Computed values

formula; case; functional; remark; activation barrier (from the adsorbed state) [eV]; transition-state energy (relative to the separated reactants) [eV]; reverse barrier (from the adsorbed products) [eV]; overall barrier (largest rise from any state to a later one, desorption included) [eV]
a-HfO2 with an areal fluorine density of 6.7×10¹⁴ cm⁻²; ligand transfer F* + SiCl3(CH3) → Cl* + SiFCl2(CH3), which hands Cl to a top Hf atom (originally bonded to 5 F and 1 O), 1.19 nm² cell; RPBE//r2SCAN+rVV10; "r2SCAN+rVV10 missed its lab check on barriers; one patch of a glass that a learned potential made; the barrier may be largely the molecule's release from another site; the surface is metastable, as it has a lower form"; 0.75; 1.07; 0.67; 1.07